At the mBEEF level, PtRhWV (space group Pmmm, no. 47) shows a density of states within about 0.2 eV of the Fermi level of 0.495 states/eV per atom and a mean Fermi velocity of 6.200 10⁵ m/s. According to GGA-PBEsol, Pt3S2 (space group R32, no. 155) has a density of states within about 0.2 eV of the Fermi level of 0.339 states/eV per atom, an elastic constant C11 of 233.0 GPa, an elastic constant C12 of 155.9 GPa, an elastic constant C13 of 106.8 GPa, an elastic constant C33 of 287.0 GPa and an elastic constant C44 of -6.12 GPa. According to WC, AlGaTi2 (space group Fm-3m, no. 225) (on the lattice of Sc2GaAl) has a density of states within about 0.2 eV of the Fermi level of 1.589 states/eV per atom, a mean Fermi velocity of 2.296 10⁵ m/s, a spin polarisation near the Fermi level of 4.02 % and a largest spin moment on one atom of 0.163 μB. At the vdW-DF-C09 level, hafnium diantimonide (space group I4/mcm, no. 140) shows a density of states within about 0.2 eV of the Fermi level of 0.235 states/eV per atom. At the HSE06 hybrid DFT level, TiScN (space group P-6m2, no. 187) (on the lattice of ScZrN) shows a density of states within about 0.2 eV of the Fermi level of 0.259 states/eV per atom. According to HSE06 hybrid DFT, 211 MAX phase vanadium aluminum carbide (-1.5% biaxial strain in the (11-20) plane, other dimensions held) has a density of states within about 0.2 eV of the Fermi level of 0.397 states/eV per atom, an energy relative to the unstrained cell of 8.174 meV/atom and a mean in-plane stress, positive in tension of -7.804 GPa. At the HSE06 hybrid DFT level, AuPdCuMg (space group Pmmm, no. 47) shows a density of states within about 0.2 eV of the Fermi level of 0.208 states/eV per atom, a mean Fermi velocity of 8.889 10⁵ m/s, a shear modulus (Hill average) of 53.29 GPa, a Young's modulus (Hill average) of 139.3 GPa, a Poisson's ratio (Hill average) of 0.307 and a longitudinal speed of sound in a polycrystal of 4.224 km/s. According to rev-vdW-DF2, FeMn4Ge3 (space group P4/mmm) has a density of states within about 0.2 eV of the Fermi level of 0.939 states/eV per atom, a spin polarisation near the Fermi level of -21.65 % and a largest spin moment on one atom of 1.828 μB. According to r2SCAN meta-GGA, Ga2Ni2ScCa (space group P-3m1, no. 164) has a density of states within about 0.2 eV of the Fermi level of 0.692 states/eV per atom. At the AM05 level, GaAg2SrGe (space group Imm2, no. 44) shows a density of states within about 0.2 eV of the Fermi level of 0.386 states/eV per atom. At the HSE03 level, In2At3 (space group I41/amd, no. 141) (remark: doubtful: the k-mesh, or the interpolation on it, may be too coarse) shows a density of states within about 0.2 eV of the Fermi level of 0.076 states/eV per atom. At the OFR2 level, GaMo2C MAX phase (+2% uniaxial strain along [1-100], other dimensions held) shows a density of states within about 0.2 eV of the Fermi level of 0.591 states/eV per atom.